| compound | space group | system | functional | remark | result |
|---|---|---|---|---|---|
| PdIn | P6/mmm | Cd substituting for In (site 2 of 2), 1 in 18 | DFT (r2SCAN) | - | lattice constant a 5.601 Å; lattice constant c 4.485 Å; mean distance from the doped site to its 6 nearest neighbours 2.789 Å; change in volume per atom -0.019 % |
| ZrMoCr₂C₂ | P4mm, no. 99 | - | DFT (r2SCAN) | - | lattice constant a 3.160 Å; lattice constant c 7.090 Å; density 7.393 g/cm³; mean distance to the nearest neighbour 2.011 Å; mean distance from Zr to its 5 nearest neighbours 2.233 Å |
| monoclinic WO3 | P21/c | Ge substituting for W (site 2 of 2), 1 in 8 | DFT (r2SCAN) | - | lattice constant a 7.577 Å; lattice constant b 7.376 Å; lattice constant c 10.67 Å; mean distance from the doped site to its 6 nearest neighbours 1.871 Å; change in volume per atom -1.870 % |
| InGa2As3 | Pmm2 | - | DFT (r2SCAN) | - | lattice constant a 4.109 Å; lattice constant b 12.35 Å; lattice constant c 5.819 Å |
| ordered Ge₀.₇₅Si₀.₂₅C | Cm, no. 8 | - | DFT-PBEsol | - | lattice constant a 6.516 Å; lattice constant b 6.509 Å; lattice constant c 5.471 Å; density 5.136 g/cm³; mean distance to the nearest neighbour 1.783 Å; β of the conventional cell 125.0 ° |
| Bi₂Ge₃O₉ | P6₃/m, no. 176 | point defect Ta_Ge, 1 in 6 | r2SCAN+D3(BJ) | - | lattice constant a 7.091 Å; lattice constant c 9.943 Å; mean distance from the doped site to its 4 nearest neighbours 1.849 Å; change in volume per atom 4.383 % |
| Cr₅P₄ | I4/m, no. 87 | - | DFT-PBEsol | - | lattice constant a 8.695 Å; lattice constant c 2.934 Å |
| BaSn₂O₃ | C2/c, no. 15 | point defect H_O (site 2 of 2), 1 in 18 | DFT (r2SCAN) | - | lattice constant a 5.647 Å; lattice constant b 10.78 Å; lattice constant c 8.186 Å; change in volume per atom -0.805 % |
| Hf₂Mo₃Si₄ | P2₁/c, no. 14 | - | DFT (r2SCAN) | - | lattice constant a 6.682 Å; lattice constant b 6.708 Å; lattice constant c 6.542 Å; density 9.082 g/cm³; mean distance to the nearest neighbour 2.523 Å; β of the conventional cell 109.2 ° |
| Ga4Se3S | P-6m2 | Cd substituting for Ga (site 2 of 4), 12.5% Cd | r2SCAN+D3(BJ) | - | lattice constant a 3.760 Å; lattice constant c 31.50 Å; mean distance from the doped site to its 4 nearest neighbours 2.496 Å; change in volume per atom 1.496 % |
| Zr4VCN4 | Cm | Sn substituting for Zr (site 4 of 4), 1 in 12 | DFT (r2SCAN) | - | lattice constant a 5.580 Å; lattice constant b 3.221 Å; lattice constant c 13.06 Å; mean distance from the doped site to its 6 nearest neighbours 2.264 Å; change in volume per atom 0.812 % |
| Cd2ZnSeTe2 | Cm | P substituting for Se, 1 in 6 | DFT (r2SCAN) | - | lattice constant a 7.626 Å; lattice constant b 13.29 Å; lattice constant c 7.188 Å; mean distance from the doped site to its 4 nearest neighbours 2.412 Å; change in volume per atom -0.843 % |
| Pd₃Au₃Ag₃InSn₅ | R3, no. 146 | - | DFT (r2SCAN) | doubtful: the k-mesh, or the interpolation on it, may be too coarse | lattice constant a 7.837 Å; lattice constant c 17.36 Å |
| Al₅NAs₃Sb | Cm, no. 8 | - | DFT (r2SCAN) | - | lattice constant a 20.42 Å; lattice constant b 3.889 Å; lattice constant c 5.430 Å; density 3.956 g/cm³; mean distance to the nearest neighbour 2.262 Å; β of the conventional cell 105.3 ° |
| PdCo₇Si₂Ge₂ | Pm, no. 6 | - | DFT (r2SCAN) | - | lattice constant a 5.068 Å; lattice constant b 3.788 Å; lattice constant c 7.135 Å |
| tetradymite Bi₂Te₂S | - | point defect Se_Te, 1 in 14 | r2SCAN+D3(BJ) | - | lattice constant a 4.243 Å; lattice constant c 30.41 Å; mean distance from the doped site to its 3 nearest neighbours 2.853 Å; change in volume per atom -0.747 % |